First-principles data

bare Mo(110), surface Mo atom (bonded to 10 Mo, and to 2 C of the adsorbate; level with the adsorbate-free surface's top heavy atom) beside intact adsorbed Mo(CO)6, coverage 0.89 per nm² / r2SCAN+rVV10 (remark: partly dissociated, with a bond stretched by over 18%) / shortest bond length Mo-Mo: 2.64 Å / longest bond length Mo-Mo: 3.34 Å / shortest bond length Mo-C (to the adsorbate): 2.05 Å / longest bond length Mo-C (to the adsorbate): 2.62 Å